Crystal  Space group  observed  Theory  Result
orthorhombic LiUTiSe₄  Imma, No. 74  -  r2SCAN  μ_0M_s 0.20 T; spin polarisation at the Fermi level 100 %
Mg2CdPuO6  R3  -  r2SCAN  μ_0M_s 0.19 T
orthorhombic Sr₂ZnRhO₅  Cmc2₁, No. 36  -  r2SCAN  μ_0M_s 0.099 T
triclinic Cu₃Cr₂O₈  P1̄, No. 2  -  r2SCAN+U  μ_0M_s 0.076 T; spin polarisation at the Fermi level -100 %
monoclinic Ni₂Ir  Cm, No. 8  -  r2SCAN  μ_0M_s 0.73 T; spin polarisation at the Fermi level -59 %
tetragonal NaEuCu₂F₈  I422, No. 97  -  r2SCAN+U  μ_0M_s 0.62 T
monoclinic NaEuBO₃  C2/m, No. 12  -  r2SCAN  μ_0M_s 1.13 T
monoclinic Na₃BiCr₂S₆  C2/m, No. 12  -  r2SCAN  μ_0M_s 0.29 T
monoclinic Y₈C₃Te₂  C2/m, No. 12  -  r2SCAN  μ_0M_s 0.093 T; spin polarisation at the Fermi level -15 %
tetragonal FeNi₄  I4/m, No. 87  Ni0.8Fe0.2 (alloy, Fm-3m): saturation magnetisation = 1 T (Brillouin light scattering)  r2SCAN  μ_0M_s 1.26 T; spin polarisation at the Fermi level -72 %
orthorhombic TiV₅Mn₆  Cmmm, No. 65  -  r2SCAN  μ_0M_s 0.15 T; spin polarisation at the Fermi level -2 %
trigonal FePaTcO₆  P3̄1c, No. 163  -  r2SCAN+U  μ_0M_s 0.22 T
monoclinic La₄CuSe₃  P2/c, No. 13  -  r2SCAN+rVV10  μ_0M_s 0.018 T; spin polarisation at the Fermi level -1 %
monoclinic MnF₃·3H₂O  P2₁/c, No. 14  -  r2SCAN+U+rVV10  μ_0M_s 0.39 T
Cs2AcUS4  P2/m  -  r2SCAN+rVV10  μ_0M_s 0.13 T
La6PuO12  R-3  -  r2SCAN+U  μ_0M_s 0.074 T
Sc7Al3  Immm  -  r2SCAN  μ_0M_s 0.16 T; spin polarisation at the Fermi level 49 %
rhombohedral ThPuBr₆  R3̄, No. 148  -  r2SCAN+rVV10  μ_0M_s 0.25 T
orthorhombic NbFe₄B₂  Cmmm, No. 65  -  r2SCAN  μ_0M_s 1.48 T; spin polarisation at the Fermi level 18 %
hexagonal La₆PdSb₂  P6̄2m, No. 189  -  r2SCAN+rVV10  μ_0M_s 0.035 T; spin polarisation at the Fermi level -19 %
rhombohedral HfNb₂Co₉  R3̄m, No. 166  -  r2SCAN  μ_0M_s 1.04 T; spin polarisation at the Fermi level -41 %
hexagonal Y₂In  P6̄2m, No. 189  -  r2SCAN  μ_0M_s 0.20 T; spin polarisation at the Fermi level 47 %
monoclinic K₂AgPu₂S₆  C2/m, No. 12  -  r2SCAN+rVV10  μ_0M_s 0.27 T
monoclinic CuCoSe₄  P2₁/c, No. 14  -  r2SCAN  μ_0M_s 0.039 T; spin polarisation at the Fermi level 62 %